According to r2SCAN+rVV10, a free-standing (011) slab of polar orthorhombic (Pca21) HfO2 with 8 cation layers (polar axis c, with 1 × (O added as a peroxide) on each face per 37 Å² cell) (remark: not checked against measurements; includes the effect of the field from its faces' net charge; it may have no barrier to the lower form; only metastable) has a surface excess stress per side of the slab, parallel to the 5.22 Å cell axis (negative if compressive) of 0.35 N/m, a half the slab's total excess 2D stress perpendicular to the 5.22 Å lattice vector (tensile positive) of 1.83 N/m and a magnitude of the shear component of the excess stress per face along the 5.22 Å axis of 0.38 N/m.